Calculated properties

Calculations on hexagonal Ir<sub>8</sub>La<sub>3</sub>Ni in No. 194 with PBE yield a magnetic moment per atom of 0.00 Bohr magnetons per atom.

With r²SCAN+rVV10, we obtain for rhombohedral Al<sub>4</sub>CoMo<sub>2</sub>Rh in No. 166 (at 12 GPa) (remark: doubtful) a magnetic moment per atom of 0.52 Bohr magnetons per atom.

Calculations on trigonal Co<sub>6</sub>CuNi<sub>5</sub> in No. 156 with PBE yield a magnetic moment per atom of 1.06 Bohr magnetons per atom.

With revPBE, we obtain for cubic Cl<sub>2</sub>Ti in No. 225 a magnetic moment per atom of 0.67 Bohr magnetons per atom.